First-principles data

[rev-vdW-DF2] hydroxylated monoclinic HfO2(-111), with 2.3 terminal OH and 2.3 bridging OH per nm², band of the bend of CH bonded to two C and Hf (mixed with the C-C stretch of CH bonded to two C and Hf; the 4th highest in wavenumber of 6 such; 4 modes per cell) at the reacting site after the step O-H* + HfCp2Cl2 → O-Hf(C5H5)2Cl* + HCl, 1.3 nm² cell (remark: not checked against measurements; the product may have lower forms): infrared intensity (per cell, field normal to the surface) = 12 km/mol
[PBEsol] hydroxylated α-cristobalite SiO₂(101) (single silanols, 4.9 OH/nm²), band of the Si-O stretch of O bonded to Si and Zr (mixed with the Zr-O stretch of O bonded to Si and Zr; one mode per cell) at the reacting site after the step Zr-O-H* + HfCl4 → Zr-O-HfCl3* + HCl (earlier: ZrCl4 binds at O-H and loses Cl as HCl, then H2O replaces the grafted group's Cl with OH, releasing HCl (three times)), lateral cell size 1.6 nm² (remark: not checked against measurements; the product may have lower forms): infrared intensity (per cell, field normal to the surface) = 280 km/mol